At the DFT-PBEsol level, NiAs-type chromium monotelluride shows a net moment of 1.93 μB per atom. Measurements on CrTe (P63/mmc) find a saturation moment per atom of 1.15 μB (NiAs type). At the PW91 level, Zr3VC4 [Pm-3m] (at the lattice parameters of Zr3TaC4) shows a net moment of 0.00 μB per atom.